Simulation summary

formula	symmetry	theory	remark	result	experimental value
Ba3Zn2Al2	Pbcm	r2SCAN	-	Bader partial charge averaged over Ba sites 1.03 e; Bader partial charge averaged over Zn sites -0.82 e; Bader partial charge averaged over Al sites -0.73 e	-
P$_{3}$TeO$_{9}$	Cc, monoclinic	r2SCAN	-	B/G 1.85; v$_{l}$ 3.85 km/s; transverse elastic wave velocity v$_{t}$ 2.16 km/s; mean sound velocity v$_{m}$ 2.40 km/s; θ$_{Debye}$ 297 K; amorphous limit of the lattice thermal conductivity 0.79 W m-1 K-1	-
CdTe	R$\bar{3}$m, rhombohedral	r2SCAN+rVV10	elastically unstable	crystallographic density D$_{x}$ 5.41 g/cm3	CdTe (cubic, F-43m): density 5.86 g/cm³
EuRuB$_{4}$	Pbam, orthorhombic	r2SCAN	-	average volume of europium atoms by Bader partitioning 14.8 Å^3; average volume of ruthenium atoms by Bader partitioning 13.9 Å^3; average volume of boron atoms by Bader partitioning 8.5 Å^3	-